DFT results

Compound, Symmetry, Theory, Remark, Result
CuHf4Li, "Cmmm, #65", r2SCAN, -, volume per atom 19.0 A^3/atom
CsSbS2, R3m, RPA@r2SCAN, doubtful: it includes the strain energy of another functional's geometry, formation enthalpy -0.80 eV per atom